Relaxed structures from a DFT study of CH3I adsorbed on Al/Cu-terminated η2-CuAl(001) (axes b < c < a)

They can include metastable forms and reference structures, such as a clean host or a free molecule. Learned potentials proposed many of the starting structures, and made any amorphous part.

A slab (Al60CCu55H3I), relaxed in rev-vdW-DF2 with the first 80 atoms held:
120
Lattice="11.861 0 0 -5.7262 10.3872 0 0 0 30" pbc="T T F"
Al 3.222 1.439 6
Cu 5.719 1.651 6.026
Al -0.295 3.516 6
Cu 2.202 3.728 6.026
Al 8.048 5.594 6
Cu -1.315 5.806 6.026
Al 4.531 7.671 6
Cu 7.028 7.883 6.026
Al 1.013 9.749 6
Cu 3.511 9.961 6.026
Al 8.217 1.863 6.053
Al 4.699 3.94 6.053
Al 1.182 6.018 6.053
Al -2.335 8.095 6.053
Al 6.008 10.173 6.053
Cu 1.074 1.818 7.314
Cu 9.417 3.895 7.314
Cu 5.9 5.973 7.314
Cu 2.382 8.05 7.314
Cu -1.135 10.128 7.314
Cu 10.333 1.429 7.399
Cu 6.815 3.507 7.399
Cu 3.298 5.584 7.399
Cu -0.219 7.662 7.399
Cu -3.737 9.739 7.399
Al 5.745 1.694 8.638
Al 2.228 3.772 8.638
Al -1.29 5.849 8.638
Al 7.054 7.926 8.638
Al 3.536 10.004 8.638
Al 2.954 0.985 8.86
Al -0.563 3.063 8.86
Al 7.78 5.14 8.86
Al 4.263 7.217 8.86
Al 0.745 9.295 8.86
Al 0.163 0.276 9.083
Al 8.507 2.353 9.083
Al 4.989 4.431 9.083
Al 1.472 6.508 9.083
Al -2.046 8.586 9.083
Cu 7.436 0.541 10.321
Cu 3.919 2.618 10.321
Cu 0.401 4.696 10.321
Cu -3.116 6.773 10.321
Cu 5.227 8.851 10.321
Cu 4.834 0.152 10.406
Cu 1.317 2.229 10.406
Cu -2.201 4.307 10.406
Cu 6.143 6.384 10.406
Cu 2.625 8.462 10.406
Al 9.552 0.107 11.668
Cu 0.189 0.319 11.694
Al 2.686 0.531 11.72
Al 6.035 2.185 11.668
Cu 8.532 2.397 11.694
Al -0.832 2.608 11.72
Al 2.517 4.262 11.668
Cu 5.015 4.474 11.694
Al 7.512 4.686 11.72
Al -1 6.34 11.668
Cu 1.497 6.551 11.694
Al 3.995 6.763 11.72
Al -4.518 8.417 11.668
Cu -2.02 8.629 11.694
Al 0.477 8.841 11.72
Cu 7.404 0.486 12.982
Cu 3.886 2.564 12.982
Cu 0.369 4.641 12.982
Cu -3.148 6.718 12.982
Cu 5.195 8.796 12.982
Cu 4.802 0.097 13.067
Cu 1.284 2.175 13.067
Cu -2.233 4.252 13.067
Cu 6.111 6.33 13.067
Cu 2.593 8.407 13.067
Al 0.214 0.362 14.305
Al 8.557 2.44 14.305
Al 5.04 4.517 14.305
Al 1.523 6.595 14.305
Al -1.995 8.672 14.305
Al 5.779 1.765 14.527
Al 2.268 3.838 14.531
Al -1.254 5.91 14.539
Al 7.092 7.994 14.531
Al 3.583 10.068 14.527
Al 2.982 1.039 14.76
Al -0.529 3.112 14.753
Al 7.807 5.194 14.753
Al 4.296 7.268 14.76
Al 0.777 9.348 14.768
Cu 7.686 0.964 16.134
Cu 10.239 1.302 16.065
Cu 6.75 3.363 16.064
Cu 3.217 5.446 16.074
Cu -0.3 7.525 16.079
Cu -3.819 9.601 16.074
Cu 4.18 3.06 16.188
Cu 0.656 5.136 16.181
Cu -2.854 7.208 16.181
Cu 5.489 9.293 16.188
Al 0.575 0.996 17.123
Al 5.42 5.139 17.123
Al 1.899 7.231 17.124
Al -1.619 9.309 17.124
Cu 3.041 1.144 17.266
Al 5.516 1.312 17.303
Al 8.893 3.008 17.272
Cu -0.48 3.216 17.259
Al 1.992 3.385 17.306
Cu 7.874 5.287 17.259
Al -1.535 5.434 17.303
Cu 4.36 7.371 17.266
Al 6.829 7.533 17.306
Cu 0.843 9.461 17.29
Al 3.312 9.618 17.303
I 8.234 1.897 19.87
H -1.633 3.492 20.773
H 8.67 4.417 20.76
C 9.171 3.49 21.052
H 9.015 3.243 22.105

A slab (Al60CCu55H3I), relaxed in rev-vdW-DF2 with the first 80 atoms held:
120
Lattice="11.861 0 0 -5.7262 10.3872 0 0 0 30" pbc="T T F"
Al 3.222 1.439 6
Cu 5.719 1.651 6.026
Al -0.295 3.516 6
Cu 2.202 3.728 6.026
Al 8.048 5.594 6
Cu -1.315 5.806 6.026
Al 4.531 7.671 6
Cu 7.028 7.883 6.026
Al 1.013 9.749 6
Cu 3.511 9.961 6.026
Al 8.217 1.863 6.053
Al 4.699 3.94 6.053
Al 1.182 6.018 6.053
Al -2.335 8.095 6.053
Al 6.008 10.173 6.053
Cu 1.074 1.818 7.314
Cu 9.417 3.895 7.314
Cu 5.9 5.973 7.314
Cu 2.382 8.05 7.314
Cu -1.135 10.128 7.314
Cu 10.333 1.429 7.399
Cu 6.815 3.507 7.399
Cu 3.298 5.584 7.399
Cu -0.219 7.662 7.399
Cu -3.737 9.739 7.399
Al 5.745 1.694 8.638
Al 2.228 3.772 8.638
Al -1.29 5.849 8.638
Al 7.054 7.926 8.638
Al 3.536 10.004 8.638
Al 2.954 0.985 8.86
Al -0.563 3.063 8.86
Al 7.78 5.14 8.86
Al 4.263 7.217 8.86
Al 0.745 9.295 8.86
Al 0.163 0.276 9.083
Al 8.507 2.353 9.083
Al 4.989 4.431 9.083
Al 1.472 6.508 9.083
Al -2.046 8.586 9.083
Cu 7.436 0.541 10.321
Cu 3.919 2.618 10.321
Cu 0.401 4.696 10.321
Cu -3.116 6.773 10.321
Cu 5.227 8.851 10.321
Cu 4.834 0.152 10.406
Cu 1.317 2.229 10.406
Cu -2.201 4.307 10.406
Cu 6.143 6.384 10.406
Cu 2.625 8.462 10.406
Al 9.552 0.107 11.668
Cu 0.189 0.319 11.694
Al 2.686 0.531 11.72
Al 6.035 2.185 11.668
Cu 8.532 2.397 11.694
Al -0.832 2.608 11.72
Al 2.517 4.262 11.668
Cu 5.015 4.474 11.694
Al 7.512 4.686 11.72
Al -1 6.34 11.668
Cu 1.497 6.551 11.694
Al 3.995 6.763 11.72
Al -4.518 8.417 11.668
Cu -2.02 8.629 11.694
Al 0.477 8.841 11.72
Cu 7.404 0.486 12.982
Cu 3.886 2.564 12.982
Cu 0.369 4.641 12.982
Cu -3.148 6.718 12.982
Cu 5.195 8.796 12.982
Cu 4.802 0.097 13.067
Cu 1.284 2.175 13.067
Cu -2.233 4.252 13.067
Cu 6.111 6.33 13.067
Cu 2.593 8.407 13.067
Al 0.214 0.362 14.305
Al 8.557 2.44 14.305
Al 5.04 4.517 14.305
Al 1.523 6.595 14.305
Al -1.995 8.672 14.305
Al 5.784 1.761 14.531
Al 2.274 3.835 14.527
Al -1.256 5.92 14.527
Al 7.094 7.993 14.531
Al 3.572 10.065 14.539
Al 2.987 1.036 14.76
Al -0.532 3.116 14.768
Al 7.809 5.193 14.76
Al 4.297 7.267 14.753
Al 0.772 9.349 14.753
Cu 10.252 1.293 16.079
Cu 6.733 3.369 16.074
Cu 0.651 5.119 16.134
Cu 3.204 5.457 16.065
Cu -0.285 7.518 16.065
Cu -3.818 9.6 16.074
Cu 7.698 0.976 16.181
Cu 4.18 3.06 16.188
Cu -2.855 7.215 16.188
Cu 5.482 9.291 16.181
Al 0.59 0.999 17.124
Al 8.933 3.076 17.124
Al 5.401 5.151 17.123
Al -1.615 9.294 17.123
Cu 3.051 1.138 17.266
Al 5.52 1.301 17.306
Cu -0.465 3.228 17.29
Al 2.003 3.386 17.303
Cu 7.867 5.299 17.266
Al -1.519 5.467 17.303
Al 1.858 7.162 17.273
Cu 4.345 7.371 17.259
Al 6.818 7.54 17.305
Cu 0.84 9.441 17.259
Al 3.291 9.589 17.304
I 1.197 6.045 19.869
H 3.196 7.62 20.795
H 1.648 8.561 20.764
C 2.136 7.629 21.062
H 1.966 7.383 22.113

A slab (Al60CCu55H3I), relaxed in rev-vdW-DF2 with the first 80 atoms held:
120
Lattice="11.861 0 0 -5.7262 10.3872 0 0 0 30" pbc="T T F"
Al 3.222 1.439 6
Cu 5.719 1.651 6.026
Al -0.295 3.516 6
Cu 2.202 3.728 6.026
Al 8.048 5.594 6
Cu -1.315 5.806 6.026
Al 4.531 7.671 6
Cu 7.028 7.883 6.026
Al 1.013 9.749 6
Cu 3.511 9.961 6.026
Al 8.217 1.863 6.053
Al 4.699 3.94 6.053
Al 1.182 6.018 6.053
Al -2.335 8.095 6.053
Al 6.008 10.173 6.053
Cu 1.074 1.818 7.314
Cu 9.417 3.895 7.314
Cu 5.9 5.973 7.314
Cu 2.382 8.05 7.314
Cu -1.135 10.128 7.314
Cu 10.333 1.429 7.399
Cu 6.815 3.507 7.399
Cu 3.298 5.584 7.399
Cu -0.219 7.662 7.399
Cu -3.737 9.739 7.399
Al 5.745 1.694 8.638
Al 2.228 3.772 8.638
Al -1.29 5.849 8.638
Al 7.054 7.926 8.638
Al 3.536 10.004 8.638
Al 2.954 0.985 8.86
Al -0.563 3.063 8.86
Al 7.78 5.14 8.86
Al 4.263 7.217 8.86
Al 0.745 9.295 8.86
Al 0.163 0.276 9.083
Al 8.507 2.353 9.083
Al 4.989 4.431 9.083
Al 1.472 6.508 9.083
Al -2.046 8.586 9.083
Cu 7.436 0.541 10.321
Cu 3.919 2.618 10.321
Cu 0.401 4.696 10.321
Cu -3.116 6.773 10.321
Cu 5.227 8.851 10.321
Cu 4.834 0.152 10.406
Cu 1.317 2.229 10.406
Cu -2.201 4.307 10.406
Cu 6.143 6.384 10.406
Cu 2.625 8.462 10.406
Al 9.552 0.107 11.668
Cu 0.189 0.319 11.694
Al 2.686 0.531 11.72
Al 6.035 2.185 11.668
Cu 8.532 2.397 11.694
Al -0.832 2.608 11.72
Al 2.517 4.262 11.668
Cu 5.015 4.474 11.694
Al 7.512 4.686 11.72
Al -1 6.34 11.668
Cu 1.497 6.551 11.694
Al 3.995 6.763 11.72
Al -4.518 8.417 11.668
Cu -2.02 8.629 11.694
Al 0.477 8.841 11.72
Cu 7.404 0.486 12.982
Cu 3.886 2.564 12.982
Cu 0.369 4.641 12.982
Cu -3.148 6.718 12.982
Cu 5.195 8.796 12.982
Cu 4.802 0.097 13.067
Cu 1.284 2.175 13.067
Cu -2.233 4.252 13.067
Cu 6.111 6.33 13.067
Cu 2.593 8.407 13.067
Al 0.214 0.362 14.305
Al 8.557 2.44 14.305
Al 5.04 4.517 14.305
Al 1.523 6.595 14.305
Al -1.995 8.672 14.305
Al 5.781 1.76 14.535
Al 2.27 3.837 14.538
Al -1.253 5.917 14.538
Al 7.094 7.99 14.535
Al 3.57 10.062 14.536
Al 2.98 1.04 14.759
Al -0.527 3.124 14.771
Al 7.815 5.189 14.759
Al 4.303 7.255 14.751
Al 0.759 9.348 14.751
Cu 10.255 1.297 16.051
Cu 6.734 3.371 16.077
Cu 3.213 5.454 16.079
Cu -0.292 7.524 16.079
Cu -3.816 9.602 16.078
Cu 7.701 0.97 16.154
Cu 4.183 3.064 16.192
Cu 0.659 5.133 16.19
Cu -2.854 7.22 16.192
Cu 5.475 9.29 16.154
Al 0.594 0.998 17.119
Al 8.931 3.08 17.119
Al 5.416 5.166 17.117
Al 1.904 7.241 17.146
Al -1.608 9.314 17.117
Cu 3.056 1.146 17.266
Al 5.536 1.311 17.315
Cu -0.475 3.212 17.297
Al 2.001 3.386 17.318
Cu 7.872 5.307 17.266
Al -1.518 5.464 17.318
Cu 4.354 7.391 17.265
Al 6.819 7.559 17.315
Cu 0.853 9.459 17.265
Al 3.331 9.656 17.382
I 9.846 0.613 19.831
H 2.17 9.487 20.946
H 3.736 8.573 20.972
C 3.235 9.52 21.191
H 3.419 9.864 22.212

A slab (Al60CCu55H3I), relaxed in rev-vdW-DF2 with the first 80 atoms held:
120
Lattice="11.861 0 0 -5.7262 10.3872 0 0 0 30" pbc="T T F"
Al 3.222 1.439 6
Cu 5.719 1.651 6.026
Al -0.295 3.516 6
Cu 2.202 3.728 6.026
Al 8.048 5.594 6
Cu -1.315 5.806 6.026
Al 4.531 7.671 6
Cu 7.028 7.883 6.026
Al 1.013 9.749 6
Cu 3.511 9.961 6.026
Al 8.217 1.863 6.053
Al 4.699 3.94 6.053
Al 1.182 6.018 6.053
Al -2.335 8.095 6.053
Al 6.008 10.173 6.053
Cu 1.074 1.818 7.314
Cu 9.417 3.895 7.314
Cu 5.9 5.973 7.314
Cu 2.382 8.05 7.314
Cu -1.135 10.128 7.314
Cu 10.333 1.429 7.399
Cu 6.815 3.507 7.399
Cu 3.298 5.584 7.399
Cu -0.219 7.662 7.399
Cu -3.737 9.739 7.399
Al 5.745 1.694 8.638
Al 2.228 3.772 8.638
Al -1.29 5.849 8.638
Al 7.054 7.926 8.638
Al 3.536 10.004 8.638
Al 2.954 0.985 8.86
Al -0.563 3.063 8.86
Al 7.78 5.14 8.86
Al 4.263 7.217 8.86
Al 0.745 9.295 8.86
Al 0.163 0.276 9.083
Al 8.507 2.353 9.083
Al 4.989 4.431 9.083
Al 1.472 6.508 9.083
Al -2.046 8.586 9.083
Cu 7.436 0.541 10.321
Cu 3.919 2.618 10.321
Cu 0.401 4.696 10.321
Cu -3.116 6.773 10.321
Cu 5.227 8.851 10.321
Cu 4.834 0.152 10.406
Cu 1.317 2.229 10.406
Cu -2.201 4.307 10.406
Cu 6.143 6.384 10.406
Cu 2.625 8.462 10.406
Al 9.552 0.107 11.668
Cu 0.189 0.319 11.694
Al 2.686 0.531 11.72
Al 6.035 2.185 11.668
Cu 8.532 2.397 11.694
Al -0.832 2.608 11.72
Al 2.517 4.262 11.668
Cu 5.015 4.474 11.694
Al 7.512 4.686 11.72
Al -1 6.34 11.668
Cu 1.497 6.551 11.694
Al 3.995 6.763 11.72
Al -4.518 8.417 11.668
Cu -2.02 8.629 11.694
Al 0.477 8.841 11.72
Cu 7.404 0.486 12.982
Cu 3.886 2.564 12.982
Cu 0.369 4.641 12.982
Cu -3.148 6.718 12.982
Cu 5.195 8.796 12.982
Cu 4.802 0.097 13.067
Cu 1.284 2.175 13.067
Cu -2.233 4.252 13.067
Cu 6.111 6.33 13.067
Cu 2.593 8.407 13.067
Al 0.214 0.362 14.305
Al 8.557 2.44 14.305
Al 5.04 4.517 14.305
Al 1.523 6.595 14.305
Al -1.995 8.672 14.305
Al 5.786 1.763 14.534
Al 2.273 3.835 14.53
Al -1.25 5.918 14.533
Al 7.097 7.996 14.531
Al 3.569 10.072 14.531
Al 2.988 1.04 14.762
Al -0.53 3.123 14.765
Al 7.82 5.215 14.809
Al 4.3 7.273 14.763
Al 0.778 9.351 14.764
Cu 10.265 1.288 16.064
Cu 6.737 3.38 16.075
Cu 3.211 5.454 16.066
Cu -0.297 7.53 16.076
Cu -3.814 9.607 16.075
Cu 7.7 0.988 16.191
Cu 4.181 3.063 16.187
Cu 0.672 5.135 16.167
Cu -2.856 7.211 16.207
Cu 5.482 9.297 16.164
Al 8.965 3.099 17.041
Al 0.592 1.001 17.129
Al 5.408 5.17 17.087
Al 1.902 7.237 17.125
Al -1.618 9.31 17.13
Cu 3.05 1.149 17.272
Al 5.521 1.319 17.317
Cu -0.458 3.229 17.279
Al 2.009 3.395 17.315
Al -1.484 5.481 17.309
Cu 4.36 7.385 17.275
Al 6.822 7.572 17.299
Cu 0.844 9.462 17.275
Al 3.315 9.629 17.316
Cu 7.876 5.298 17.38
H 7.715 2.3 19.988
I 7.442 4.961 20.296
H 9.326 3.039 20.372
C 8.266 2.989 20.638
H 8.118 2.754 21.695

A slab (Al60CCu55H3I), relaxed in rev-vdW-DF2 with the first 80 atoms held:
120
Lattice="11.861 0 0 -5.7262 10.3872 0 0 0 30" pbc="T T F"
Al 3.222 1.439 6
Cu 5.719 1.651 6.026
Al -0.295 3.516 6
Cu 2.202 3.728 6.026
Al 8.048 5.594 6
Cu -1.315 5.806 6.026
Al 4.531 7.671 6
Cu 7.028 7.883 6.026
Al 1.013 9.749 6
Cu 3.511 9.961 6.026
Al 8.217 1.863 6.053
Al 4.699 3.94 6.053
Al 1.182 6.018 6.053
Al -2.335 8.095 6.053
Al 6.008 10.173 6.053
Cu 1.074 1.818 7.314
Cu 9.417 3.895 7.314
Cu 5.9 5.973 7.314
Cu 2.382 8.05 7.314
Cu -1.135 10.128 7.314
Cu 10.333 1.429 7.399
Cu 6.815 3.507 7.399
Cu 3.298 5.584 7.399
Cu -0.219 7.662 7.399
Cu -3.737 9.739 7.399
Al 5.745 1.694 8.638
Al 2.228 3.772 8.638
Al -1.29 5.849 8.638
Al 7.054 7.926 8.638
Al 3.536 10.004 8.638
Al 2.954 0.985 8.86
Al -0.563 3.063 8.86
Al 7.78 5.14 8.86
Al 4.263 7.217 8.86
Al 0.745 9.295 8.86
Al 0.163 0.276 9.083
Al 8.507 2.353 9.083
Al 4.989 4.431 9.083
Al 1.472 6.508 9.083
Al -2.046 8.586 9.083
Cu 7.436 0.541 10.321
Cu 3.919 2.618 10.321
Cu 0.401 4.696 10.321
Cu -3.116 6.773 10.321
Cu 5.227 8.851 10.321
Cu 4.834 0.152 10.406
Cu 1.317 2.229 10.406
Cu -2.201 4.307 10.406
Cu 6.143 6.384 10.406
Cu 2.625 8.462 10.406
Al 9.552 0.107 11.668
Cu 0.189 0.319 11.694
Al 2.686 0.531 11.72
Al 6.035 2.185 11.668
Cu 8.532 2.397 11.694
Al -0.832 2.608 11.72
Al 2.517 4.262 11.668
Cu 5.015 4.474 11.694
Al 7.512 4.686 11.72
Al -1 6.34 11.668
Cu 1.497 6.551 11.694
Al 3.995 6.763 11.72
Al -4.518 8.417 11.668
Cu -2.02 8.629 11.694
Al 0.477 8.841 11.72
Cu 7.404 0.486 12.982
Cu 3.886 2.564 12.982
Cu 0.369 4.641 12.982
Cu -3.148 6.718 12.982
Cu 5.195 8.796 12.982
Cu 4.802 0.097 13.067
Cu 1.284 2.175 13.067
Cu -2.233 4.252 13.067
Cu 6.111 6.33 13.067
Cu 2.593 8.407 13.067
Al 0.214 0.362 14.305
Al 8.557 2.44 14.305
Al 5.04 4.517 14.305
Al 1.523 6.595 14.305
Al -1.995 8.672 14.305
Al 5.786 1.757 14.535
Al 2.262 3.829 14.536
Al -1.254 5.915 14.535
Al 7.096 7.992 14.537
Al 3.573 10.072 14.538
Al 2.994 1.023 14.751
Al -0.55 3.116 14.752
Al 7.806 5.194 14.759
Al 4.299 7.279 14.771
Al 0.78 9.344 14.759
Cu 10.26 1.292 16.079
Cu 6.736 3.37 16.077
Cu 3.22 5.452 16.051
Cu -0.301 7.526 16.078
Cu -3.822 9.609 16.079
Cu 7.699 0.988 16.192
Cu 4.167 3.058 16.155
Cu 0.666 5.125 16.153
Cu -2.852 7.219 16.192
Cu 5.486 9.288 16.19
Al 0.596 1.008 17.146
Al 8.944 3.082 17.117
Al 5.42 5.153 17.12
Al 1.896 7.235 17.118
Al -1.619 9.32 17.117
Cu 3.045 1.159 17.264
Al 5.51 1.326 17.315
Cu -0.456 3.226 17.265
Cu 7.882 5.301 17.266
Al -1.498 5.466 17.315
Cu 4.351 7.367 17.296
Al 6.827 7.541 17.317
Cu 0.837 9.462 17.266
Al 3.308 9.619 17.319
Al 2.022 3.424 17.381
I 2.796 4.772 19.834
H 0.819 3.27 20.913
H 2.384 2.357 20.994
C 1.877 3.307 21.188
H 2.032 3.663 22.209
